{"formula": "half-Heusler LiAlSi", "xc": "r2SCAN", "average electron effective mass [m0]": 0.27}
{"formula": "orthorhombic Ga3Ge4P3", "sg": "Imm2, orthorhombic", "xc": "r2SCAN", "average electron effective mass [m0]": 0.21}